{"compound": "Ga2O3 (amorphous)", "system": "reaction Ga-O + HBr → Ga-Br + H-O of one molecule with one Ga-O bond, mean over 3 typical bonds", "method": "r²SCAN+rVV10", "remark": "this method missed its lab check on reaction energies; a learned potential made the glass; the search is unsure in glasses with a metal; many such bonds gave no path; at some sites the attacked bond doesn't fully break; at some sites it includes a lasting rearrangement of the glass", "reaction energy relative to the gas-phase molecule and the pristine glass (negative = exothermic) [eV]": 1.40}
{"compound": "otherwise H-terminated diamond(110)", "system": "reaction BH2* → BH* + H* (decomposition of an adsorbed fragment; the group's H moves to a surface C atom that is bonded to its site) at two bonded surface atoms (C-BH2 and bare C), 1.07 nm² cell", "method": "r²SCAN+rVV10", "remark": "not checked against measurements; other bonds change too; the surface rearranged as it relaxed", "ΔE [eV]": 0.21}
{"compound": "Ni(PF3)* → Ni* + PF3* on the Al-terminated (10-11) surface of Ni2Al3", "method": "rev-vdW-DF2", "remark": "this method puts whole depositions too far uphill; an adsorbate has partly split", "reaction energy for separately adsorbed reactants and products [eV]": -0.16}
{"compound": "the reaction CH3CHCH3* → CH3CHCH2* + H* on N/Ti-terminated TiN(100)", "method": "rev-vdW-DF2", "remark": "not checked against measurements", "reaction energy for separately adsorbed reactants and products [eV]": 0.74}